the transition state of the gas-phase ligand exchange RuOF4 + BCl3 → RuOClF3 + BCl2F, singlet path | ωB97X-D3(BJ) | bond-breaking Ru···F distance 1.94 Å | breaking-bond Ru-F MBO 0.54 | bond-breaking B···Cl distance 1.84 Å | breaking-bond B-Cl MBO 0.99 | Ru-Cl distance (forming bond) 2.74 Å | Mayer bond order of the developing ruthenium–chlorine bond 0.41